Formula, Symmetry, Case, Theory, Result
rhombohedral Bi2AsTe, R-3m, -, rMS-RPBEl, density of states within about 0.4 eV of the Fermi level 0.535 states/eV per atom
rhombohedral TaNb2WC4, R3m, "(11-20)-oriented surface, 7.8 Å film", HSEsol, density of states within about 0.2 eV of the Fermi level 0.284 states/eV per atom
Hf5NbC3, P31m, -, DFT (PBEsol), bulk modulus 150 GPa
Mn5Si3-type Y5Si3, -, "Au atom occupying a Si lattice site (Au_Si), 1 in 12", HSE06 hybrid DFT, density of states within about 0.4 eV of the Fermi level 0.510 states/eV per atom